Calculated properties

B-Nb2O5 in C2/c, Cd on Nb's site, in the growth that favours it most, with chemical potentials relative to the elements of -2.15 eV for Cd and -7.36 eV for Nb by r2SCAN with HSE06 band edges (remark: not checked against measurements) -> formation energy at the VBM for charge state -3 9.64 eV, formation energy with the Fermi level at midgap 3.55 eV
ordered Hf0.5Zr0.5O2 in P2_1, Hf-site Ta, an ordered alloy, with the pure elements as reservoirs by DFT-HSE06 (remark: an unsure finite-size correction; a hybrid suits this metal reservoir poorly; not checked against measurements) -> formation energy at the VBM for charge state -5 29.52 eV
Ga7AlAs8 in F-43m, Er on Al's site, an ordered alloy, in the growth that favours it most, with chemical potentials relative to the elements of -2.62 eV for Er and -0.34 eV for Al by r2SCAN with HSE06 band edges (remark: the guest's 4f shell is frozen; not checked against measurements) -> formation energy at the VBM for charge state 0 2.24 eV, formation energy with the Fermi level at midgap 2.24 eV